{"formula": "IrNiCuAl3", "sg": "P4mm, #99", "xc": "HSEsol", "density of states within about 0.2 eV of the Fermi level [states/eV per atom]": 0.134}
{"formula": "Co3Ga2B2", "sg": "Cmmm, #65", "case": "on the lattice of Co3Al2B2", "xc": "r²SCAN+rVV10", "density of states within about 0.2 eV of the Fermi level [states/eV per atom]": 0.605}